Formula; Space group; System; Functional; Remark; Result
RhAl (rhodium aluminide); #221; bromine interstitial, p(HBr) = p(H2) = 1 bar, assuming no compound formation; r2SCAN+rVV10 on rescaled r2SCAN geometries; "not checked against measurements; the small cell strains the interstitial, raising its energy"; "log₁₀ solubility of Br (Br/host atomic ratio) at 100 °C -139.8; log₁₀ solubility of Br (Br/host atomic ratio) at 400 °C -79.6; log₁₀ solubility of Br (Br/host atomic ratio) at 800 °C -51.6"
MoOCl4* dissociation to MoOCl3* + Cl* on Cl/Mo(110) with an initial coverage of 8.0 Cl atoms/nm²; -; slab cell with a surface area of 1.12 nm²; rev-vdW-DF2; "this method puts whole depositions too far uphill; the layer rearranges into a higher form than its reference, and a lower one may exist; an adsorbed state may be short-lived"; reaction energy at infinite separation of the adsorbed species -0.40 eV
pristine (-111) facet of m-HfO2; -; "C atom (in C2H6N; bonded to 3 H and N; one of 2 alike) of the adsorbed product of the step Ta(NMe2)5 → Ta(NMe2)4* + NMe2*, at a coverage of 0.76/nm²"; PBEsol ΔSCF on r2SCAN+rVV10 geometries; "its lab check passed, but had no case like this; the product may have lower forms"; C 1s binding energy (referenced to the vacuum level of the adsorbate-free surface, calibrated to one measured line) 290.09 eV
alpha-Al2O3; R-3c; Zr on Al's site next to interstitial H, charge -2, spin 1, about C3 symmetry, nucleus: Al with 6 O at 1.84 to 1.98 Å, 4.77 Å from the atom with the most spin, mean of 3 alike; HSE06; the isotropic part lacks core polarization; "a_iso(²⁷Al) 4.77 MHz; ²⁷Al anisotropic hyperfine constant b (A∥ = a + 2b) 0.28 MHz"
Mo3Si; Pm-3n; interstitial Al; RPBE on r2SCAN geometries; "not checked against measurements; it pushes an atom of Si off its site"; Al defect formation energy (reference: elemental bulk Al) 5.53 eV
the aqueous cleavage of the Si-Ge bond of Si(OH)-Ge at a corner of a ten-atom cage cut from silicon and capped with H, as on a (111) face, with Si elsewhere (a cluster model of SiGe) by HF; -; 3 further explicit waters, etchant at 1 mol/L, associative path; r2SCAN-D4/SMD//B3LYP-D4; "this method missed its lab check; in ωB97M-V/SMD it lies below a neighboring minimum, so is no barrier from that side"; free energy of the H-transfer transition state TS3 relative to the isolated reactants at 25 °C 47.2 kJ/mol
antipolar Hf0.5Zr0.5O2 (orthorhombic, Pbca, No. 61) with site occupancies of 6.25% La (cation) and 3.12% Cl (anion); -; unstressed, disorder represented by a single Hf15Zr15La2O62Cl2 quasirandom cell; LDA; not checked against measurements; calculated Eg (counting any defect levels) 3.6 eV
gaseous NbCl4(NHtBu); -; name: (tert-butylamido)tetrachloroniobium; G0W0@ωB97X-D3(BJ)//ωB97X-D3(BJ); not checked against measurements; "binding energy of the occupied level numbered 7 from the HOMO, degenerate sets counted once 12.9 eV; binding energy of the occupied level numbered 8 from the HOMO, degenerate sets counted once 12.9 eV; binding energy of the occupied level numbered 9 from the HOMO, degenerate sets counted once 13.3 eV; binding energy of the occupied level numbered 10 from the HOMO, degenerate sets counted once 13.5 eV; binding energy of the occupied level numbered 11 from the HOMO, degenerate sets counted once 13.6 eV; binding energy of the occupied level numbered 12 from the HOMO, degenerate sets counted once 13.7 eV"
fluorite calcium fluoride; -; palladium interstitial; r2SCAN; -; "Q_Bader(Pd), q = +2 1.20 e; Q_Bader(Pd), q = +1 0.69 e; Q_Bader(Pd), q = 0 0.10 e; Q_Bader(Pd), q = -2 -1.12 e"
freestanding ZrO2 membrane with (001) faces and 2 cation layers, derived from the antipolar orthorhombic Pbca polymorph; -; Miller indices referred to a 10.1 × 5.3 × 5.1 Å cell, clean surface; one-shot HSE06 on r2SCAN+rVV10 orbitals and geometries; "not checked against measurements; the film left that phase as it relaxed, and what it became depends on the search"; "slab energy in excess of the bulk crystal divided by the total area of both surfaces 1.019 J m⁻²; E − E(bulk monoclinic P21/c) 897.1 meV per cation"
hexagonal La2O3; P-3m1; C on La's site, net spin 1 μB at charge -4 and 0 μB at charge -5; r2SCAN + one-dimensional multiphonon theory with HSE06 coupling; "the same atoms are lower as another defect; an unsure charge correction; the repulsion is overstated; such values missed their lab check badly, and real capture can be far faster"; direct multiphonon electron capture cross-section at 300 K, charge state -4 1.6e-19 cm²
hydrogenated amorphous silicon carbonitride (a-SiCN:H, 21 at.% H, Si46N32C26H28 cell); -; one HCl molecule, at one cell's bottleneck, in a ring of 10 Si, 6 C and 4 N atoms, centred 1.77 Å from the nearest atom of the undisturbed glass, closest contact H to H 1.42 Å; PBE0-D3(BJ) on r2SCAN+rVV10 geometries; "not checked against measurements; the glass is a bond-switching model; for the intact gas, which may also react with the glass"; activation energy of permeability (peak of the lowest-barrier path across the glass, gas-phase reference) 0.74 eV
ZnF2(110) with one added ZnF2 unit; -; ligand transfer F* + SiCl4 → Cl* + SiFCl3, which hands Cl to the added Zn atom (originally bonded to 5 F), 1.65 nm² cell; HSE06-D3(BJ)//r2SCAN+rVV10; "r2SCAN+rVV10 missed its lab check on barriers; a barrierless path may exist; the product has a lower form"; overall energy barrier, desorption included (largest energy rise from any state to any later state) 0.77 eV
Sn2/MoS2 monolayer, freestanding, with 1 in 16 top S atoms vacant; -; lowest-energy structure found, unreacted with the surface; PBEsol; "the same calculation in r2SCAN+rVV10 missed its lab check; the program warned about an electronic state; the flat form isn't level"; average energy per atom needed to remove all atoms of the cluster from the surface to vacuum as free atoms 3.40 eV
Ge self-diffusion along the Σ9 (221)[1-10] symmetric tilt grain boundary in diamond-cubic Ge; -; q = 0 e; r2SCAN; "not checked against measurements; a filled level lies in the conduction band, so the defect's own charge may not be the cell's"; change in diffusion activation energy from bulk to boundary (direction of lowest activation energy) 0.02 eV
amorphous Ga-Zn oxide (Ga:Zn = 2:1); -; "Zn atom (bonded to 3 O and 1 H; to 3 O without the defect; 1.73 Å from the defect) at interstitial H (charge -1; as H on metal; nearest metals Zn at 1.7 Å, Zn at 1.7 Å, Ga at 2.5 Å, Ga at 3.1 Å and Ga at 3.3 Å)"; r2SCAN; "not checked against measurements; a learned potential made the glass; usually not the lowest form at this charge; includes a lasting rearrangement of the glass; without the cell's charged background, about 0.2 eV higher per unit of positive charge; with the core hole its sign may differ"; "initial-state Zn 1s core-level binding energy shift relative to the Zn average in the defect-free film 0.21 eV; Zn 1s binding energy shift in the initial-state approximation, relative to the same atom without the defect -0.56 eV"
(001)-oriented anatase TiO2 after surface hydroxylation (4.7 × 10¹⁴ terminal OH groups/cm²); -; "surface O atom (bonded to H and Ti, and to Ti of the adsorbate; 0.3 Å above the adsorbate-free surface's top heavy atom) beside the adsorbed product of the step O-H* + TiI4 → O-TiI3* + HI, at a coverage of 0.78/nm²"; r2SCAN on r2SCAN+rVV10 geometries; "the real surface's full reconstruction is left out; the product may have lower forms"; "atoms-in-molecules (AIM) charge on O in the ground state -1.26 e; Q_Bader of O (final state, incl. core-hole charge) -0.82 e"
Si on C's site near the interface of SiO2 on the polar faces of 4H-SiC (model 3); -; 6.4 Å into the 4H-SiC from interface 1, the Si face, (0001), of 4H-SiC against SiO2, at a site bonded to 4 Si, Fermi level at the VBM of 4H-SiC, against Si and graphite; r2SCAN; "one site in one model; not checked against measurements"; "defect formation energy E_f for q = +2 4.35 eV; defect formation energy E_f for q = +1 4.09 eV; defect formation energy E_f for q = 0 4.21 eV"
the aqueous cleavage of the Si-H bond of SiH2(SiH3)-H (a cluster model of silicon) by HF with H3O⁺; -; 3 further explicit waters, etchant at 1 mol/L, its parts already together, direct path with no adduct; ωB97M-V/C-PCM//B3LYP-D4; this method missed its lab check; "Gibbs energy change ΔG for forming the prereaction complex from the separated reactants at 25 °C 40.3 kJ/mol; Gibbs free energy of activation for Si–F bond formation, Si–H bond cleavage and 3 H transfers at 25 °C relative to the separated reactants 110.1 kJ/mol; product-complex free energy at 25 °C, referenced to the free reactants -42.9 kJ/mol"
w-aluminum nitride; -; native nitrogen interstitial, total magnetic moment 1 μB for q = -2 and 0 μB for q = -3; HISS + one-dimensional multiphonon theory with HSE06 coupling; "one charge is never the lowest (negative U); such values missed their lab check badly, and real capture can be far faster"; direct multiphonon electron capture cross-section at 300 K, charge state -2 3.3e-20 cm²
reaction Rh(EtCp)(cod)* → Rh(cod)* + (EtCp)* on Rh(111) precovered with 5.7 NH per nm²; -; 1.57 nm² cell, cod: 1,5-cyclooctadiene; RPBE//rev-vdW-DF2; "the saddle is mainly another motion than the bond's breaking; the reactant is unbound in this method, so this means little"; forward activation barrier from the adsorbed reactant 2.10 eV
TS for inward diffusion of S at Si-terminated PtSi(011); -; lattice parameters b < a < c, 1.3 S atoms per nm², between the most stable sites in the 0–2.37 Å and 2.37–4.73 Å depth ranges; rev-vdW-DF2; the saddle leads to a state with a displaced host atom; "lower frequency of the two S modes orthogonal to the reaction coordinate in a rigid host 261 1/cm; higher frequency of the two S modes orthogonal to the reaction coordinate in a rigid host 320 1/cm"
amorphous InGaZnO_x (In/Ga/Zn molar ratio 2/3/1); -; Ga atom (bonded to 5 O at 1.89 to 2.07 Å), non-defective cell, melt-quench realization 7; HSE06 on r2SCAN geometries; "such values missed their lab check; a learned potential made the glass"; ⁷¹Ga quadrupolar coupling constant C_Q -21.2 MHz
otherwise hydrogen-terminated Si(110) surface; -; band of the Si-H stretch of SiH bonded to Ge and two Si (one mode per cell) beside the reacting site before the step SiHCl3(g) → SiHCl2* + Cl* (at two bonded surface atoms (bare Ge and bare Ge)), 1.3 nm² per periodic cell; rev-vdW-DF2; -; mean bond distance of the stretching bonds 1.511 angstrom